DFT results

HfNbInC (space group P$\bar{3}$m1), (11$\bar{2}$0) slab, slab thickness = 4.8 Å
functional: SevenNet-0 (machine-learned potential)
specific surface energy: 1.81 J m⁻²

AuHS (space group Aem2), sheet, 2 layers
functional: vdW-DF3-opt2
theoretical electronic band gap: 1.56 eV